{"compound": "amorphous InGaZnO4 of low density (4.75 g/cm³)", "system": "O atom (neighbours Ga at 1.88 Å (which has 4 O), Ga at 2.03 Å (5 O), In at 2.22 Å (5 O), In at 2.27 Å (5 O)), defect-free, quenched sample 3, 1 eV broadening, energy scale calibrated to ZnO's measured peak", "method": "r2SCAN with half a core hole", "remark": "not checked against measurements; a learned potential made the glass", "O K-edge absorption cross section at the 1st of 5 peaks [Mb]": 0.85, "oxygen K-edge photoabsorption cross section at peak 2 of 5 [Mb]": 1.00, "O K-edge absorption cross section at the 3rd of 5 peaks [Mb]": 1.02, "O K-edge XAS peak cross-section (peak 4 of 5) [Mb]": 0.90, "O K-edge XAS peak cross-section (peak 5 of 5) [Mb]": 0.56}
{"compound": "amorphous In-Zn-O with In:Zn = 1:1", "system": "O atom (neighbours Zn at 1.92 Å (which has 4 O), Zn at 1.95 Å (5 O), Zn at 1.98 Å (4 O), In at 2.09 Å (5 O)), quenched structure 3, no defects, broadening of 1 eV, energy axis shifted so the ZnO peak matches experiment", "method": "r2SCAN with half a core hole", "remark": "not checked against measurements; a learned potential made the glass", "height of the only peak in the O K-edge absorption cross-section [Mb]": 1.28}
{"compound": "amorphous In-Ga-Zn oxide (In:Ga:Zn = 2:1:1)", "system": "O atom (neighbours Zn at 1.90 Å (which has 4 O), In at 2.09 Å (6 O), In at 2.15 Å (7 O)), defect-free, quenched sample 2, 1 eV broadening, energy scale calibrated to ZnO's measured peak", "method": "r2SCAN with a full core hole", "remark": "not checked against measurements; a learned potential made the glass", "O K-edge absorption cross section at the 1st of 4 peaks [Mb]": 0.83, "oxygen K-edge photoabsorption cross section at peak 2 of 4 [Mb]": 0.85, "O K-edge absorption cross section at the 3rd of 4 peaks [Mb]": 0.37, "O K-edge XAS peak cross-section (peak 4 of 4) [Mb]": 0.35}
{"compound": "amorphous phase of In-Ga-Zn-O with 1:3:6 cation stoichiometry", "system": "O atom (neighbours Ga at 1.86 Å (which has 4 O), Ga at 1.86 Å (4 O), Zn at 2.06 Å (4 O); 2.3 Å from the defect) at an O vacancy (charge +2; the missing O was bonded to 1 In, 1 Ga and 1 Zn; nearest metals Ga at 2.3 Å, Zn at 2.4 Å, In at 2.5 Å, Ga at 2.7 Å and Zn at 3.2 Å), 1 eV smearing, energy calibration from the experimental ZnO peak position", "method": "r2SCAN with half a core hole", "remark": "not checked against measurements; a learned potential made the glass", "O K-edge absorption cross section at the 1st of 5 peaks [Mb]": 0.96, "oxygen K-edge photoabsorption cross section at peak 2 of 5 [Mb]": 0.94, "O K-edge absorption cross section at the 3rd of 5 peaks [Mb]": 0.86, "O K-edge XAS peak cross-section (peak 4 of 5) [Mb]": 0.70, "O K-edge XAS peak cross-section (peak 5 of 5) [Mb]": 0.45}